DFT results

According to N12, monoclinic Sr₂Ag₃Al (Cm) has a density of states within about 0.2 eV of the Fermi energy of 0.608 states/eV per atom.

According to hybrid DFT (HSE06), tetragonal SrMoF₆ (I4/m) (+2% uniaxial strain along [110], other dimensions held) has a highest spin moment of any atom of 1.749 Bohr magnetons.

At the DFT (r2SCAN) level, monoclinic PbCd₂SeTe₂ (Cm) (remark: without LO-TO splitting) shows a highest phonon wavenumber at q = 0 (without LO–TO splitting) of 180 cm^-1.

At the DFT-LDA level, orthorhombic Ti₂MoAlN₂ (Imm2) shows a density of states within about 0.2 eV of the Fermi energy of 0.647 states/eV per atom.

At the LDA (VWN) level, Ru5GeSi4 (P4/mmm) shows a density of states within about 0.2 eV of the Fermi energy of 0.107 states/eV per atom.

According to SevenNet-l3i5 (machine-learned potential), tetragonal CsAcF₄ (P4/mmm) (+2% uniaxial strain along [001]) has an energy difference ΔE with respect to the unstrained lattice of 1.554 meV atom⁻¹ and a uniaxial normal stress (compression negative) of 1.149 GPa.

At the DFT (r2SCAN) level, monoclinic ordered Ga₀.₂₅Sc₀.₂₅In₀.₅N (Cm) (+2% biaxial strain in the (100) plane, other dimensions held) shows a lowest q = 0 optical phonon frequency ν_opt (minus sign if imaginary) of -28.10 cm^-1.

According to hybrid DFT (HSE06), Mg3HgS2SeTe (Cm) has an alloy formation enthalpy from the Cm parent compounds Hg₄S₂SeTe and Mg₄S₂SeTe of 28.40 meV atom⁻¹.